Simulation summary

| formula | space group | case | functional | valence band maximum below the vacuum level [eV] |
|---|---|---|---|---|
| InSc$_{4}$N$_{5}$ | No. 87 | (001) surface, d$_{slab}$ = 6.8 Å | PBE | 3.9 |